Sr$_{2}$AuSb [P4/mmm]
functional: DFT-LDA
remark: without LO-TO splitting
highest phonon wavenumber at q = 0 (without LO–TO splitting): 162 1/cm

Bi$_{3}$ScSe$_{3}$Te$_{3}$ [R3m]
functional: PET-MAD-S 1.6+D3(BJ) (machine-learned potential)
remark: without LO-TO splitting
highest phonon wavenumber at q = 0 (without LO–TO splitting): 238 1/cm